transition-state theory on r2SCAN+rVV10 gives the reaction SiH3CH3(g) → SiH2CH3* + H* (dissociative adsorption; SiH2CH3 goes to the Ge atom and H to the Si atom) at two neighbouring rebonded atoms at a step's foot (bare Si and bare Ge) on otherwise H-covered Si(001)-2×1 with rebonded SB steps (4.73 nm² cell) (remark: this method missed its lab check on barriers) a log₁₀ of the first-order rate constant for reaction from the adsorbed state, in s⁻¹, at 800 °C of 11.4 and a log₁₀ of the first-order rate constant for reaction from the adsorbed state, in s⁻¹, at 1000 °C of 11.6.

transition-state theory on r2SCAN+rVV10 gives the reaction CH3* + H* → CH4(g) (recombinative desorption) at an atom of a step's edge and the lower terrace's nearest (C-CH3 and Si-H) on otherwise H-terminated 4H-SiC(0001) with bilayer steps (2.62 nm² cell) (remark: this method missed its lab check on barriers; a state with two lone dangling bonds may have a lower, spin-polarized form) a log10 of the rate constant in s⁻¹ at 1100 °C of 4.4, a log10 of the rate constant in s⁻¹ at 1350 °C of 6.2 and a log10 of the rate constant in s⁻¹ at 1600 °C of 7.6.

transition-state theory on HSE06-D3(BJ)//r2SCAN+rVV10 with a ωB97M-V cluster correction gives the reaction Ge2H6(g) → Ge2H5* + H* (dissociative adsorption) at the two atoms of one dimer (bare Si and bare Si) on Si(001) 2x1 (rest of the surface covered with Cl) (2.36 nm² cell) (remark: r2SCAN+rVV10 missed its lab check on barriers) a log10 of the first-order rate constant in s⁻¹ for barrier crossing from the adsorbed state at 800 °C of 11.0 and a log10 of the first-order rate constant in s⁻¹ for barrier crossing from the adsorbed state at 1000 °C of 11.3.

transition-state theory on rev-vdW-DF2//r2SCAN+rVV10 gives the reaction N-H* + BCl3 → N-BCl2* + HCl (first ligand exchange) on AlN(10-10) with NH<sub>2</sub> and H coadsorbed on all surface Al and N sites, respectively (one per site) (0.93 nm² cell) (remark: r2SCAN+rVV10 missed its lab check on barriers; a lower path may exist; the products lie above the transition state) a log10 of the first-order rate constant in s⁻¹ for barrier crossing from the adsorbed state at 100 °C of 10.9, a log10 of the first-order rate constant in s⁻¹ for barrier crossing from the adsorbed state at 200 °C of 11.2, a log10 of the first-order rate constant in s⁻¹ for barrier crossing from the adsorbed state at 300 °C of 11.5 and a log10 of the first-order rate constant in s⁻¹ for barrier crossing from the adsorbed state at 400 °C of 11.6.